First-principles data

We ran harmonic transition-state theory on rev-vdW-DF2 on the reaction Mo((CH3)3CN)2(N(CH3)2)2* → Mo((CH3)3CN)(N(CH3)2)2* + (CH3)3CN* on Mo(321) precovered with 5.4 Si per nm² (1.67 nm² cell) (remark: this method missed its lab check on clean surfaces' barriers; may be too fast, as any rise to the separated fragments isn't counted) and found that its log₁₀ of the forward rate constant kf (s⁻¹) at 200 °C is 5.2, its log₁₀ of the forward rate constant kf (s⁻¹) at 300 °C is 6.7, its log₁₀ of the forward rate constant kf (s⁻¹) at 400 °C is 7.7 and its log10 of the reaction probability per gas-surface collision at 300 °C is 0.0.
When the reaction Ru(cymene)(chd)* → Ru(cymene)* + chd* on Ru(10-15) precovered with 5.9 CO per nm² (1.69 nm² cell, chd: 1,3-cyclohexadiene, cymene: p-cymene) is calculated with harmonic transition-state theory on r2SCAN+rVV10//rev-vdW-DF2 (remark: the same calculation in rev-vdW-DF2 missed its lab check on clean surfaces' barriers; an adsorbate's ring lies on the surface, and has nearly left its metal; may be too fast, as any rise to the separated fragments isn't counted), the log₁₀ of the forward rate constant kf (s⁻¹) at 200 °C is 6.0, the log₁₀ of the forward rate constant kf (s⁻¹) at 300 °C is 7.4 and the log₁₀ of the forward rate constant kf (s⁻¹) at 400 °C is 8.3.
We ran harmonic transition-state theory on rev-vdW-DF2 on Ir(hfac)(CO)2(ads) → Ir(CF3C(O)CC(CF3)O)(CO)2(ads) + H(ads) on Ir(211) bearing 5.5 CH3 per square nanometre (1.82 nm² cell, hfac: hexafluoroacetylacetonate) (remark: this method missed its lab check on clean surfaces' barriers; may be too fast, as any rise to the separated fragments isn't counted) and found that its log₁₀ of the forward rate constant kf (s⁻¹) at 200 °C is 6.4, its log₁₀ of the forward rate constant kf (s⁻¹) at 300 °C is 7.6, its log₁₀ of the forward rate constant kf (s⁻¹) at 400 °C is 8.5 and its decadic logarithm of the reactive sticking coefficient at 300 °C in the absence of blocking by the layer is 0.0.
We ran harmonic transition-state theory on RPBE//rev-vdW-DF2 on the reaction CH3OH* → CH3* + OH* on Rh(111) precovered with 2.5 Me-amd per nm² (1.57 nm² cell, Me-amd: N,N'-dimethylacetamidinate) (remark: the barrier may be too high, as the path starts above the reactants' lowest state) and found that its log₁₀ of the forward rate constant kf (s⁻¹) at 200 °C is -11.6, its log₁₀ of the forward rate constant kf (s⁻¹) at 300 °C is -7.4, its log₁₀ of the forward rate constant kf (s⁻¹) at 400 °C is -4.4, its log10 kb (s⁻¹ per site, unit coverages) at 300 °C is -2.7 and its decadic logarithm of the reactive sticking coefficient at 300 °C in the absence of blocking by the layer is -22.7.